Formula & Symmetry & System & Theory & Result \\
\hline
Co2Ni2SiGe & Pm, #6 & - & revPBE & average DOS within approximately ±0.4 eV of the Fermi level 0.746 states/eV per atom \\
MoWN2 & P-6m2, #187 & 8% unlike-species pairs, P-6m2 ordering & DFT-PBEsol & average DOS within approximately ±0.4 eV of the Fermi level 0.541 states/eV per atom \\
Ti3Nb3Al2C4 & P3m1 & +2% uniaxial strain along [11-20] & DFT-PBEsol & average DOS within approximately ±0.4 eV of the Fermi level 0.325 states/eV per atom; elastic strain energy 4.505 meV/atom; σ (uniaxial, tension positive) 5.915 GPa \\
W3VSe2Te6 & Pm, #6 & - & SCAN & average DOS within approximately ±0.4 eV of the Fermi level 0.313 states/eV per atom \\